orthorhombic vanadium pentafluoride (VF<sub>5</sub>) [Pnma, No. 62] by RPBE//rev-vdW-DF2 (remark: not checked against measurements; has imaginary modes) → formation energy from the elements -2.63 eV atom⁻¹ [experimental value: formation enthalpy = -1481 kJ/mol, or -2.558 eV/atom (orthorhombic)]
monoclinic molybdenum oxide tetrafluoride (MoOF<sub>4</sub>) [P2<sub>1</sub>/c, No. 14] by r²SCAN+rVV10//rev-vdW-DF2 (remark: not checked against measurements; has imaginary modes) → formation energy from the elements (from solid Mo and O₂ gas and F₂ gas) -2.63 eV atom⁻¹
orthorhombic Hf<sub>2</sub>Al<sub>3</sub> [Fdd2, No. 43] by r²SCAN+rVV10//rev-vdW-DF2 → formation energy from the elements -0.48 eV atom⁻¹
epsilon-tantalum mononitride [P-62m, No. 189] by RPBE//rev-vdW-DF2 (remark: not checked against measurements) → formation energy from the elements -0.98 eV atom⁻¹ [experimental value: TaN (hexagonal): formation enthalpy = -251 kJ/mol (298 K)]